Calculated properties

Compound  Case  Functional  Remark  Infrared intensity per cell for polarization perpendicular to the surface [km/mol]
a-SiO2 (4.1 OH/nm²)  band of the antisymmetric deformation of CH3 bonded to C (mixed with the scissor of CH2 bonded to C and N; 5 modes per cell) at the reacting site after the step O-H* + SiMe3(NEt2) → O-SiMe2(NEt2)* + CH4, simulation cell of 1.5 nm²  DFT-PBEsol  not checked against measurements; one small patch, and a learned potential made the glass; the product may have lower forms  11